compound & functional & remark & result \\
\hline
SiGe(001)–Ir interface & r2SCAN with HSE06 band edges & - & barrier height Φ$_{Bn}$ 0.839 eV; barrier height Φ$_{Bp}$ 0.195 eV \\
Ce(001) on top of K-ended cubic perovskite-structured KMgF$_3$(001) & r2SCAN+rVV10 with HSE06 band edges & - & barrier height Φ$_{Bn}$ 2.70 eV \\
Fm$\bar{3}$m PtIn$_2$(111)/P$\bar{3}$m1 CaI$_2$(0001) interface & r2SCAN+rVV10 with HSE06 band edges & this method failed a lab check: a barrier's change between two metals on one substrate & barrier height Φ$_{Bn}$ 1.13 eV; barrier height Φ$_{Bp}$ 3.15 eV \\
Pt(001) on ZrSiO4(100) (zircon structure) & r2SCAN+rVV10 with HSE06 band edges & - & barrier height Φ$_{Bn}$ 2.87 eV \\
I4/mmm TiH2(101) on F-43m BeS(110) & r2SCAN+rVV10 with HSE06 band edges & this method failed a lab check: a barrier's change between two metals on one substrate & barrier height Φ$_{Bn}$ 1.27 eV; barrier height Φ$_{Bp}$ 2.80 eV \\
Co on BeTe(110) & r2SCAN with HSE06 band edges & this method failed a lab check: a barrier's change between two contacts on one III–V crystal; this method failed a lab check: a barrier's change between two nitrides or other such compounds on Si or Ge & barrier height Φ$_{Bn}$ 1.61 eV; barrier height Φ$_{Bp}$ 0.797 eV \\
TaN on BeTe(110) & r2SCAN with HSE06 band edges & this method failed a lab check: a barrier's change between two contacts on one III–V crystal; this method failed a lab check: a barrier's change between two nitrides or other such compounds on Si or Ge & barrier height Φ$_{Bn}$ 1.99 eV; barrier height Φ$_{Bp}$ 0.417 eV \\
monolayer WSi2N4 on Mo(110) & r2SCAN+rVV10 with HSE06 band edges & this method failed a lab check: a barrier's change between two contacts, against spectra & barrier height Φ$_{Bn}$ 0.304 eV; barrier height Φ$_{Bp}$ 2.39 eV \\
P63/mmc Sr(0001) on P4/nmm BaHCl(001) & r2SCAN+rVV10 with HSE06 band edges & this method failed a lab check: a barrier's change between two metals on one substrate & barrier height Φ$_{Bn}$ 0.210 eV; barrier height Φ$_{Bp}$ 4.22 eV \\
P6$_3$/mmc MnSb(10$\bar{1}$1)/P$\bar{4}$2$_1$m BaTe$_3$(100) interface & r2SCAN+rVV10 with HSE06 band edges & this method failed a lab check: a barrier's change between two metals on one substrate & barrier height Φ$_{Bn}$ 0.699 eV; barrier height Φ$_{Bp}$ 0.683 eV \\
Ir(001) on top of ZrO$_2$($\bar{1}$11) (baddeleyite type) & r2SCAN+rVV10 with HSE06 band edges & - & barrier height Φ$_{Bn}$ 2.20 eV \\
P$\bar{3}$m1 Ti$_2$O(10$\bar{1}$0)/Pm$\bar{3}$m BaSnO$_3$(100) interface & r2SCAN+rVV10 with HSE06 band edges & this method failed a lab check: a barrier's change between two metals on one substrate & barrier height Φ$_{Bn}$ -0.329 eV; barrier height Φ$_{Bp}$ 2.91 eV \\
Ta$_2$Se contact to single-layer SnSe & r2SCAN+rVV10 with HSE06 band edges & this method failed a lab check: a barrier's change between two contacts, against spectra & barrier height Φ$_{Bn}$ 0.622 eV; barrier height Φ$_{Bp}$ 0.923 eV \\
InGaP$_2$(110)–CoSi$_2$ interface & r2SCAN with HSE06 band edges & this method failed a lab check: a barrier's change between two contacts on one III–V crystal; this method failed a lab check: a barrier's change between two nitrides or other such compounds on Si or Ge & barrier height Φ$_{Bn}$ 0.994 eV; barrier height Φ$_{Bp}$ 0.739 eV \\
P63/mmc Ta2GaC(0001) on R-3 ZnSnF6(01-12) & r2SCAN+rVV10 with HSE06 band edges & this method failed a lab check: a barrier's change between two metals on one substrate & barrier height Φ$_{Bn}$ 0.0667 eV; barrier height Φ$_{Bp}$ 6.26 eV \\
P4/mmm MnPt(001) on Fm-3m MgO(100) & r2SCAN+rVV10 with HSE06 band edges & this method failed a lab check: a barrier's change between two metals on one substrate & barrier height Φ$_{Bn}$ 1.51 eV; barrier height Φ$_{Bp}$ 5.19 eV \\
Fm-3m YH2(110) on R3m GeTe(11-20) & r2SCAN+rVV10 with HSE06 band edges & this method failed a lab check: a barrier's change between two metals on one substrate & barrier height Φ$_{Bn}$ 0.327 eV \\
graphite contact to single-layer ZrS$_2$ & r2SCAN+rVV10 with HSE06 band edges & this method failed a lab check: a barrier's change between two contacts, against spectra & barrier height Φ$_{Bn}$ 0.253 eV; barrier height Φ$_{Bp}$ 1.73 eV \\
Pm-3m RuAl(100) on Pm-3m BaZrO3(100) & r2SCAN+rVV10 with HSE06 band edges & this method failed a lab check: a barrier's change between two metals on one substrate & barrier height Φ$_{Bn}$ 1.99 eV; barrier height Φ$_{Bp}$ 2.69 eV \\
P2$_1$/m MoTe$_2$(001)/I4/mmm Ba$_2$ZnN$_2$(101) interface & r2SCAN+rVV10 with HSE06 band edges & this method failed a lab check: a barrier's change between two metals on one substrate & barrier height Φ$_{Bn}$ 0.799 eV; barrier height Φ$_{Bp}$ 0.384 eV \\
Pm-3m TaIr3(111) on C2/c Nb2O5(100) & r2SCAN+rVV10 with HSE06 band edges & this method failed a lab check: a barrier's change between two metals on one substrate & barrier height Φ$_{Bn}$ 0.869 eV; barrier height Φ$_{Bp}$ 3.24 eV \\
Fm$\bar{3}$m HoTe(100)/Fm$\bar{3}$m SrS(100) interface & r2SCAN+rVV10 with HSE06 band edges & this method failed a lab check: a barrier's change between two metals on one substrate; 4f levels left out & barrier height Φ$_{Bn}$ 0.138 eV; barrier height Φ$_{Bp}$ 3.28 eV \\
P4$_2$/mnm IrO$_2$(101)/C2/m Al$_2$O$_3$(100) interface & r2SCAN+rVV10 with HSE06 band edges & this method failed a lab check: a barrier's change between two metals on one substrate & barrier height Φ$_{Bn}$ 3.46 eV; barrier height Φ$_{Bp}$ 3.18 eV \\
Pm$\bar{3}$m FeCo(110)/Pnma SrH$_2$(100) interface & r2SCAN+rVV10 with HSE06 band edges & this method failed a lab check: a barrier's change between two metals on one substrate & barrier height Φ$_{Bn}$ 1.20 eV; barrier height Φ$_{Bp}$ 3.01 eV \\